formula & space group & case & functional & remark & net magnetic moment [μB/atom] \\
\hline
FeCoB$_{2}$ & Pmc2$_{1}$, orthorhombic & biaxial ε$_{∥}$ = -1.2%, (001) plane & vdW-DF-C09 & - & 0.27 \\
TaMoCo$_{6}$ & P4/mmm, tetragonal & under biaxial strain of +4.5% in the (001) plane, other dimensions fixed & GGA-PBE & doubtful & 0.33 \\